Calculations on a RbCaBrI$_2$(010) slab [#11] (4.6 Å thick film) with HSE06 yield a surface energy of 0.11 J/m². With HISS, we obtain for the (101) surface of Ca5Pd4Ag [P4/mmm] (3.4 Å film) (remark: doubtful: it includes the strain energy of another functional's geometry) a surface energy of 0.90 J/m².